DFT results

Compound, Space group, Method, Gold electric field gradient (V_zz) [×10²¹ V/m²], Electric field gradient asymmetry η at the gold nucleus, Size of the Au NMR quadrupolar coupling C_Q [MHz], Position of the highest-frequency peak in the gold NQR spectrum [MHz]
Ba3Mg4Au4, I-43m, r²SCAN, -18.3, 0.00, 241, 121